{"formula": "ThNbB₄", "sg": "Cmmm", "xc": "r2SCAN meta-GGA", "density [g/cm³]": 8.63, "cohesive energy [eV/atom]": 6.85, "states at Fermi level [per eV per atom]": 0.264}
{"formula": "phosgenite-type Pb₂(CO₃)Br₂", "xc": "r2SCAN+rVV10", "density [g/cm³]": 6.73, "energy above competing phases [meV/atom]": -20, "cohesive energy [eV/atom]": 4.55, "measured": "Pb2(CO3)Br2 (phase not stated): density = 6.55 g/cm³ (single crystal, 288 K, synthetic tetragonal crystals, specific gravity)"}
{"formula": "TiNF", "sg": "Imma", "xc": "r2SCAN+rVV10", "density [g/cm³]": 3.62, "energy above competing phases [meV/atom]": 175, "cohesive energy [eV/atom]": 5.93}
{"formula": "YGa", "sg": "Cmcm", "xc": "r2SCAN+rVV10", "density [g/cm³]": 5.57, "energy above competing phases [meV/atom]": -33, "cohesive energy [eV/atom]": 4.46, "states at Fermi level [per eV per atom]": 0.53}